According to LAK on r2SCAN geometries, an O atom (bonded to 1 In, 1 Ga and 1 Zn at 1.81 to 2.07 Å) in amorphous InGaZnO₄ cooled from the melt at 270 K/ps (defect-free, quenched sample 6) (remark: such values missed their lab check; a learned potential made the glass) has a ¹⁷O quadrupolar coupling constant C_Q of 4.68 MHz.